DFT results

LDA on r2SCAN+rVV10 geometries run on substrate-free ZrO2 film 8 cation layers thick, cut parallel to the (-101) plane of the monoclinic P21/c crystal, in-plane lattice relaxed, with areas as cut, bare (remark: not checked against measurements) finished: surface formation energy (mean of both faces) = 1.5 J/m², ΔE vs. bulk monoclinic (P21/c) = 411.2 meV per cation, magnitude of the vacuum potential step across the slab = 0.01 eV
one-shot HSE06 on r2SCAN+rVV10 orbitals and geometries run on unsupported (111) nanosheet comprising 5 cationic layers of orthorhombic Pbcn-Hf0.5Zr0.5O2, indexed on a 4.9 × 5.7 × 5.2 Å cell, Hf and Zr in alternate planes, bare (remark: not checked against measurements; it may have no barrier to the lower form; only metastable) finished: surface formation energy (mean of both faces) = 1.3 J/m², ΔE vs. bulk monoclinic (P21/c) = 471.0 meV per cation
HSE06 on r2SCAN+rVV10 geometries run on a free-standing (101) film of 7 cation layers cut from non-polar orthorhombic (Pbcn) HfO2, indexed on a 4.9 × 5.7 × 5.2 Å cell, bare (remark: not checked against measurements) finished: surface formation energy (mean of both faces) = 1.6 J/m², ΔE vs. bulk monoclinic (P21/c) = 664.5 meV per cation, energy of the parent bulk crystal relative to the bulk monoclinic (P21/c) phase = 65.5 meV per cation, magnitude of the vacuum potential step across the slab = 0.33 eV